Computed values

At the DFT-r2SCAN level, SrCaZn (I4mm) shows a worst-axis resistivity scaling figure of merit ρ_0 × λ of 26.3 ×10⁻¹⁶ Ω m² and a transport spin polarization of 4 %.
According to r2SCAN+U, GeVO4 (I-4) (at 300 K) has a cubic anharmonic force as a percentage of the harmonic force at classical thermal displacements of 16, a percent 4-phonon contribution to τ⁻¹ of heat-carrying phonons of 38 and a percentage of lattice thermal conductivity from wave-like tunnelling of 4.
According to DFT-r2SCAN, Zr₂PtCu (Amm2) has a free-carrier plasma frequency of 3.13 eV, an rms electron group velocity at E_F of 3.22 ×10⁵ m/s, a resistivity–mean free path product (ρλ) of 17.6 ×10⁻¹⁶ Ω m², a lowest Drude plasma frequency of 2.36 eV, an ω_p,max of 4.00 eV and a resistivity scaling figure of merit ρλ for the best axis of 11.3 ×10⁻¹⁶ Ω m².
At the r2SCAN+rVV10 level, the 197Au Mössbauer spectrum of YAuSnTe3 (Cmcm) shows an Au quadrupole splitting of 0.52 mm/s, an electric field gradient V_zz at Au of 4.80 ×10²¹ V/m² and a quadrupole asymmetry parameter for gold of 0.43.
According to DFT-r2SCAN, SrCuSi (P6₃/mmc) has a daylight transmission at 10 nm thickness of 38 %.
At the r2SCAN+SOC level, valence-band holes in W₂Se₃S (P6̄m2) (remark: The undoped crystal's own electrons and holes change the coefficient by 10 μV/K or more up to 10¹⁸ per cm³ at 600 K and up to 10¹⁹ at 900 K, and the second set's often at heavier doping and lower temperature too. Those values, of which some even have their sign reversed, hang on the gap, and on giving electrons and holes the same relaxation time. r2SCAN usually makes a gap too narrow. HSE06 gives these bands a gap of 0.77 eV) shows a Seebeck coefficient at 900 K and a carrier concentration of 1e+18 cm⁻³ of -17 uV/K.
At the DFT-r2SCAN level, the 193Ir Mössbauer resonance in Sc₂IrAuGa₄ (Amm2) shows an Ir quadrupole splitting of 1.87 mm/s, an electric field gradient V_zz at Ir of 12.1 ×10²¹ V/m² and a quadrupole asymmetry parameter for iridium of 0.06.
According to DFT-HSE06, Sn_Sb in Sb₂Te₃ (C2/m) (4i position, fractional coordinates 0.02, 0, 0.29) (remark: further charges may be stable) has an ε(+/−) − E_v of 0.10 eV and an E_c − ε(+/−) of 0.42 eV.